DFT results

- wurtzite GaN (P6₃mc), Ca(Ga)-V(Ga) complex, spin state with total moment 1 μB for defect charge -1 and 2 μB for defect charge -2, metastable form of the defect at charge -2: DD-r2SCAN (remark: one charge is never the lowest (negative U); the pair isn't bound at some charges; from an extrapolated curve; such barriers missed their lab check, and real ones can be far lower) Marcus capture barrier (electron capture at charge -1) 0.09 eV, classical capture barrier from the configuration-coordinate curves (hole capture at charge -2) 1.77 eV, Marcus capture barrier (hole capture at charge -2) 1.21 eV
- β-Ga₂O₃ (C2/m), Mg(Ga)-V(Ga) complex, Ga sites: CN = 4 to O, d_avg = 1.84 Å, and CN = 6 to O, d_avg = 2.00 Å, M = 2 μB (q = -2), 1 μB (q = -3), metastable at q = -2: HISS (remark: the pair isn't bound at some charges; an unsure charge correction; its two charges lie on unlike sites; such barriers missed their lab check, and real ones can be far lower) Marcus capture barrier (electron capture at charge -2) 0.37 eV
- 4H-SiC (P63mc), Mg on Si's site next to interstitial C, on the quasi-cubic site of Si, net spin 0 μB at charge +2 and 1 μB at charge +1, in a metastable form at charge +1: r²SCAN (remark: the same atoms are lower as another defect; such barriers missed their lab check, and real ones can be far lower) Marcus capture barrier (electron capture at charge +2) 1.32 eV, classical capture barrier from the configuration-coordinate curves (hole capture at charge +1) 0.02 eV, Marcus capture barrier (hole capture at charge +1) 0.01 eV
- diamond cubic Si (Fd-3m), Se on Si's site next to Zn on Si's site, net spin 1 μB at charge +1 and 0 μB at charge 0: HISS (remark: the carrier changes its orbital on the way; such barriers missed their lab check, and real ones can be far lower) Marcus capture barrier (electron capture at charge +1) 1.80 eV, Marcus capture barrier (hole capture at charge 0) 0.00 eV
- zinc blende GaP, Pᵢ, spin-polarized, total moment 1 μB at charge state 0 and 0 μB at charge state -1: HSE (remark: other motions may carry the capture; such barriers missed their lab check, and real ones can be far lower) Marcus capture barrier (electron capture at charge 0) 0.39 eV, Marcus capture barrier (hole capture at charge -1) 0.76 eV
- zinc blende CdTe (F4̄3m), Os(Cd), spin-polarized, total moment 1 μB at charge state +1 and 2 μB at charge state 0: DD-r2SCAN (remark: the spin is unsure; such barriers missed their lab check, and real ones can be far lower) Marcus capture barrier (electron capture at charge +1) 0.29 eV, Marcus capture barrier (hole capture at charge 0) 0.51 eV
- cubic diamond (C), Ir(C), spin-polarized, total moment 1 μB at charge state 0 and 0 μB at charge state -1: DD-r2SCAN (remark: such barriers missed their lab check, and real ones can be far lower) Marcus capture barrier (electron capture at charge 0) 0.69 eV
- rutile TiO₂ (P4₂/mnm), W(Ti), spin-polarized, total moment 0 μB at charge state +2 and 1 μB at charge state +1: HISS (remark: depends on the cell's size; the host also self-traps holes; from an extrapolated curve; such barriers missed their lab check, and real ones can be far lower) Marcus capture barrier (hole capture at charge +1) 1.15 eV
- monoclinic ZrO₂ (P2₁/c), Oᵢ, spin-polarized, total moment 1 μB at charge state -1 and 0 μB at charge state -2: r²SCAN (remark: one charge is never the lowest (negative U); from an extrapolated curve; such barriers missed their lab check, and real ones can be far lower) Marcus capture barrier (electron capture at charge -1) 0.29 eV
- cubic GaSb, Cr(Ga), spin-polarized, total moment 3 μB at charge state 0 and 4 μB at charge state -1: r²SCAN (remark: may be a broken-symmetry spin state; such barriers missed their lab check, and real ones can be far lower) Marcus capture barrier (electron capture at charge 0) 0.02 eV, Marcus capture barrier (hole capture at charge -1) 0.19 eV
- zinc blende SiGe, P(Ge)-V(Ge) complex, atomically ordered alloy, net magnetization 0 μB/cell (q = +1), 1 μB/cell (q = 0), metastable structure at q = 0: r²SCAN (remark: the same atoms are lower as another defect; such barriers missed their lab check, and real ones can be far lower) Marcus capture barrier (electron capture at charge +1) 1.09 eV, classical capture barrier from the configuration-coordinate curves (hole capture at charge 0) 0.02 eV, Marcus capture barrier (hole capture at charge 0) 0.02 eV
- baddeleyite-type HfO₂, Hᵢ-Oᵢ complex, spin state with total moment 1 μB for defect charge -2 and 0 μB for defect charge -3, metastable form of the defect at charge -3: HSE (remark: one charge is never the lowest (negative U); the pair isn't bound at some charges; one vibration describes it poorly; from an extrapolated curve; such barriers missed their lab check, and real ones can be far lower) Marcus capture barrier (electron capture at charge -2) 0.08 eV
- sapphire (Al₂O₃), Moᵢ, spin-polarized, total moment 2 μB at charge state +2 and 1 μB at charge state +1: DD-r2SCAN (remark: such barriers missed their lab check, and real ones can be far lower) Marcus capture barrier (electron capture at charge +2) 1.50 eV
- hexagonal La₂O₃ (P3̄m1), Bi(La), spin state with total moment 0 μB for defect charge 0 and 1 μB for defect charge -1, metastable form of the defect at charge 0: HSE (remark: one charge is never the lowest (negative U); the host also self-traps holes; from an extrapolated curve; such barriers missed their lab check, and real ones can be far lower) Marcus capture barrier (hole capture at charge -1) 1.07 eV
- bixbyite In₂O₃, Te(O), spin-polarized, total moment 1 μB at charge state +5 and 0 μB at charge state +4: r²SCAN (remark: one charge is never the lowest (negative U); it has rearranged away from the named sites; an unsure charge correction; one charge would lose its carrier to a band; such barriers missed their lab check, and real ones can be far lower) Marcus capture barrier (electron capture at charge +5) 0.29 eV
- HfZrO4 (Pc), C on O's site, on the O site with 2 Hf + 2 Zr neighbours at a mean 2.19 Å, net spin 0 μB at charge +2 and 1 μB at charge +1, in a metastable form at charge +1: r²SCAN (remark: it has rearranged away from the named sites; one charge is never the lowest (negative U); the host also self-traps holes; from an extrapolated curve; such barriers missed their lab check, and real ones can be far lower) Marcus capture barrier (hole capture at charge +1) 1.78 eV
- HfSiO₄ (I4₁/amd), N(O), spin-polarized, total moment 1 μB at charge state 0 and 0 μB at charge state -1: DD-r2SCAN (remark: such barriers missed their lab check, and real ones can be far lower) Marcus capture barrier (hole capture at charge -1) 0.87 eV
- zinc blende AlAs, Ge(Al), spin-polarized, total moment 0 μB at charge state +1 and 1 μB at charge state 0: r²SCAN (remark: such barriers missed their lab check, and real ones can be far lower) Marcus capture barrier (electron capture at charge +1) 0.00 eV, classical capture barrier from the configuration-coordinate curves (hole capture at charge 0) 2.48 eV, Marcus capture barrier (hole capture at charge 0) 2.37 eV
- antiferrodistortive TiSrO₃, Ru(Ti), spin-polarized, total moment 2 μB at charge state +2 and 3 μB at charge state +1: r²SCAN (remark: depends on the cell's size; may include a distortion of the host itself; from an extrapolated curve; such barriers missed their lab check, and real ones can be far lower) Marcus capture barrier (electron capture at charge +2) 0.87 eV, classical capture barrier from the configuration-coordinate curves (hole capture at charge +1) 0.10 eV, Marcus capture barrier (hole capture at charge +1) 0.11 eV
- h-BN (P6₃/mmc), C(N), spin-polarized, total moment 1 μB at charge state 0 and 0 μB at charge state -1: HSE (remark: such barriers missed their lab check, and real ones can be far lower) Marcus capture barrier (hole capture at charge -1) 2.41 eV
- alpha-quartz SiO2 (P3221), Ge on Si's site next to interstitial H, net spin 0 μB at charge +1 and 1 μB at charge 0: DD-r2SCAN (remark: it has rearranged away from the named sites; one charge is never the lowest (negative U); one vibration describes it poorly; the carrier changes its orbital on the way; such barriers missed their lab check, and real ones can be far lower) Marcus capture barrier (hole capture at charge 0) 0.95 eV
- zinc blende GaAs, Cu(Ga), spin-polarized, total moment 2 μB at charge state 0 and 1 μB at charge state -1: HISS (remark: such barriers missed their lab check, and real ones can be far lower) Marcus capture barrier (hole capture at charge -1) 0.05 eV
- sinoite (Si₂N₂O), Cr(Si), spin-polarized, total moment 2 μB at charge state 0 and 3 μB at charge state -1: r²SCAN (remark: such barriers missed their lab check, and real ones can be far lower) Marcus capture barrier (electron capture at charge 0) 0.58 eV, Marcus capture barrier (hole capture at charge -1) 0.87 eV
- rutile SnO₂ (P4₂/mnm), Pd(Sn), spin-polarized, total moment 0 μB at charge state 0 and 1 μB at charge state -1: HISS (remark: the carrier changes its orbital on the way; such barriers missed their lab check, and real ones can be far lower) Marcus capture barrier (electron capture at charge 0) 0.02 eV, classical capture barrier from the configuration-coordinate curves (hole capture at charge -1) 0.94 eV, Marcus capture barrier (hole capture at charge -1) 0.76 eV